HSE12s gives a nanosheet of zirconium monotelluride (ZrTe) (remark: doubtful) a calculated gap between filled and empty levels of 0.076 eV.
r2SCAN meta-GGA predicts that Co1 Cu4 Mo2 Nb6 Ni3 (space group Fmm2, #42) has a density of states within about 0.4 eV of the Fermi level of 0.859 states/eV per atom, a spin polarisation near the Fermi level of 0.32 % and a largest spin moment on one atom of 1.449 μB.
r2SCAN meta-GGA predicts that a nitrogen atom occupying an oxygen lattice site (N_O) (site 1 of 6) in La3 Lu1 O6 (space group Pm, #6) (1 in 18) has a net spin moment of the cell of 1 μB and a largest spin moment on one atom of 0.716 μB.
DFT (PBEsol) predicts that the (010) surface of TiTaNi2Si2 (space group Amm2) (5.9 Å film) has a work function of 4.60 eV.
r2SCAN meta-GGA gives Ba3 N3 Ru1 (space group P6₃/m, #176) a lattice constant a of 8.225 Å, a lattice constant c of 5.511 Å, a density of 5.709 g/cm³, a mean distance to the nearest neighbour of 2.251 Å and a shortest distance between two atoms of 1.837 Å.
DFT (PBEsol) predicts that Co1 Cu1 Ni2(110) (space group P4/mmm, #123) (5.2 Å film) has a surface energy of 2.59 J/m².
HSE12 gives a sheet of Sn2Te3 (space group Pnma) (1 layer) an ionization potential of 5.40 eV.
HSE06 hybrid DFT gives the (100) facet of strontium molybdate (SrMoO₄) (space group Cmcm, #63) (7.6 Å film) an electron affinity of 2.71 eV.
DFT (PBEsol) gives Al3 Rh2 (space group P3̄m1, #164) a density of states within about 0.4 eV of the Fermi level of 0.497 states/eV per atom.
HSE06 hybrid DFT predicts that a neutral indium monovacancy (V_In) (next to 1 In, 2 S and 1 Se) in Ga1 In3 S3 Se1 (space group Pm, #6) (32-atom cell) has a mean outward shift of the defect site's first shell of neighbours of 0.191 Å and a largest shift of a host atom of 0.822 Å.
HSE06 hybrid DFT gives TiCr (space group P63/mmc) a density of states within about 0.4 eV of the Fermi level of 0.999 states/eV per atom.
PBEsol+DMFT gives Au1 Pd1 (space group Pmma, #51) a largest lasting moment of a d shell in the paramagnet of 0.023 μB and a largest instantaneous moment of a d shell of 0.630 μB.
HSE06 hybrid DFT gives H6 K3 Re1 (space group Fm3̄m, #225) a calculated gap between filled and empty levels of 1.475 eV and a largest spin moment on one atom of 0.735 μB.
vdW-DF3-opt2 predicts that a bismuth atom occupying a mercury lattice site (Bi_Hg) (site 1 of 2) in Cd3 Hg2 S7 Zn2 (space group Cm, #8) (1 in 6) (remark: doubtful: it includes the strain energy of another functional's geometry) has a substitution energy of 0.71 eV.
r2SCAN meta-GGA predicts that Ag2 Al4 Ga1 (space group R3̄m, #166) has a lattice constant a of 2.971 Å, a lattice constant c of 45.29 Å, a density of 5.661 g/cm³, a mean distance to the nearest neighbour of 2.745 Å and a shortest distance between two atoms of 2.726 Å.
r2SCAN+rVV10 gives a neutral oxygen interstitial (Oᵢ) in K3 Ni1 O2 (space group P4₂/mnm, #136) (24-atom cell, from the pure elements) (remark: doubtful: it includes the strain energy of another functional's geometry) a defect formation energy of -2.23 eV.